DFT results

formula, case, method, result
gaseous SnHCl2⁺, "singlet, cation of: dichlorohydridotin", ωB97X-D3(BJ), distance between Sn and H 1.673 Å; centre-to-ligand Sn–Cl distance 2.219 Å; Cl–Sn–Cl angle 115 degrees; θ(Cl–Sn–H) 123 degrees
gaseous SnH3Cl, name: chlorotrihydridotin, ωB97X-D3(BJ), centre-to-ligand Sn–H distance 1.694 Å; distance between Sn and Cl 2.325 Å; θ(Cl–Sn–H) 106 degrees; H–Sn–H angle 113 degrees
gaseous SnHEt3, -, PBE0-D3(BJ), "R(Sn-H), central atom-ligand 1.725 Å; R(Sn-C), central atom-ligand 2.159 Å; IAO charge on the central Sn 0.96 e; q(Sn) of the central atom from Bader analysis 1.50 e"
gaseous SnHCl3⁺, "doublet, cation of: trichlorohydridotin", ωB97X-D3(BJ), distance between Sn and H 1.670 Å; smallest tin–chlorine internuclear separation (central atom to ligand) 2.228 Å; max. central atom-ligand distance d(Sn-Cl) 2.368 Å; smallest Cl–Sn–Cl bond angle 68 degrees; maximum Cl-Sn-Cl angle 110 degrees; smallest Cl–Sn–H valence angle 115 degrees
gaseous SnH2(AsH3), -, PBE0-D3(BJ), "R(Sn-H), central atom-ligand 1.779 Å; R(Sn-As), central atom-ligand 2.784 Å; IAO charge on the central Sn 0.06 e; q(Sn) of the central atom from Bader analysis 0.72 e"
gaseous SnH3(SiMe3)⁺, "doublet, cation of: trihydrido(trimethylsilyl)tin", ωB97X-D3(BJ), centre-to-ligand Sn–H distance 1.689 Å; distance between Sn and Si 2.814 Å; H–Sn–H angle 117 degrees; θ(H–Sn–Si) 100 degrees
gaseous SnH2(PMe3), -, PBE0-D3(BJ), "R(Sn-H), central atom-ligand 1.783 Å; R(Sn-P), central atom-ligand 2.616 Å; IAO charge on the central Sn -0.06 e; q(Sn) of the central atom from Bader analysis 0.66 e"
gaseous SnHEt⁺, "doublet, cation of: ethylhydridotin", ωB97X-D3(BJ), centre-to-ligand Sn–H distance 1.728 Å; centre-to-ligand Sn–C distance 2.176 Å; θ(C–Sn–H) 113 degrees
gaseous SnHI2⁺, "singlet, cation of: hydridodiiodotin", ωB97X-D3(BJ), distance between Sn and H 1.683 Å; centre-to-ligand Sn–I distance 2.539 Å; θ(H–Sn–I) 120 degrees; I–Sn–I angle 119 degrees
gaseous SnHI2⁻, "singlet, anion of: hydridodiiodotin", ωB97X-D3(BJ), distance between Sn and H 1.776 Å; centre-to-ligand Sn–I distance 2.806 Å; θ(H–Sn–I) 92 degrees; I–Sn–I angle 99 degrees
gaseous SnHMe3, name: hydridotrimethyltin, ωB97X-D3(BJ), centre-to-ligand Sn–H distance 1.716 Å; centre-to-ligand Sn–C distance 2.135 Å; smallest C–Sn–C bond angle 109 degrees; maximum C-Sn-C angle 110 degrees; smallest C–Sn–H valence angle 109 degrees; θ_max(C–Sn–H) 110 degrees
gaseous SnH3⁻, "singlet, anion of: tin trihydride", ωB97X-D3(BJ), centre-to-ligand Sn–H distance 1.791 Å; H–Sn–H angle 93 degrees
gaseous SnH2(NH3), -, PBE0-D3(BJ), "R(Sn-H), central atom-ligand 1.781 Å; R(Sn-N), central atom-ligand 2.390 Å; IAO charge on the central Sn 0.14 e; q(Sn) of the central atom from Bader analysis 0.79 e"
gaseous SnHMe2⁻, "singlet, anion of: hydridodimethyltin", ωB97X-D3(BJ), centre-to-ligand Sn–H distance 1.805 Å; centre-to-ligand Sn–C distance 2.234 Å; C–Sn–C angle 94 degrees; θ(C–Sn–H) 94 degrees
gaseous SnH2⁻, "doublet, anion of: tin dihydride", ωB97X-D3(BJ), centre-to-ligand Sn–H distance 1.796 Å; H–Sn–H angle 92 degrees
gaseous SnH(NH2), name: amidohydridotin, ωB97X-D3(BJ), centre-to-ligand Sn–H distance 1.771 Å; distance between Sn and N 2.005 Å; θ(H–Sn–N) 92 degrees